DFT results

## monoclinic GaVTe4 [P2/m], uniaxial strain ∥ [001]: -1.5%
PBE+D3(BJ) results
a-axis lattice constant: 6.342 Å
cell length b: 3.383 Å
cell length c: 7.163 Å
mass per unit volume: 6.855 g/cm3
average nearest-neighbor distance: 2.711 Å
minimum first-shell coordination distance d_min of V: 2.675 Å

## tetragonal Ca2MnVO6 [P4/mmm]
PBE results
a-axis lattice constant: 3.809 Å
cell length c: 7.512 Å
mass per unit volume: 4.298 g/cm3
average nearest-neighbor distance: 2.033 Å

## W3S5Te, 2D slab
PBEsol results
a-axis lattice constant: 3.203 Å
cell length b: 16.54 Å
average nearest-neighbor distance: 2.429 Å
geometric thickness (center to center of the outermost atoms): 3.556 Å
minimum first-shell coordination distance d_min of W: 2.388 Å
maximum distance from W to its first-shell neighbors: 2.705 Å

## orthorhombic Ag2FBr [Amm2], P = 8 GPa
PBEsol results
a-axis lattice constant: 3.843 Å
cell length b: 3.636 Å
cell length c: 9.370 Å
mass per unit volume: 7.981 g/cm3
average nearest-neighbor distance: 2.438 Å